Compound; System; Theory; Remark; Adsorption energy before reaction (negative if bound) [eV]; Reaction energy (from the separated reactants to the product) [eV]
otherwise H-covered Si(110); reaction H2O(g) → OH* + H* (dissociative adsorption) at two top atoms that surface each other across a trough (bare Si and bare Si), 1.25 nm² cell; rev-vdW-DF2//r2SCAN+rVV10; not checked against measurements; -0.20; -2.80